Simulation summary

HSE06+D3(BJ) run on cadmium scandium indium oxide CdScInO4 (R3m, no. 160), (11-20) surface, 5.2 Å film finished: CBM depth below vacuum = 3.6 eV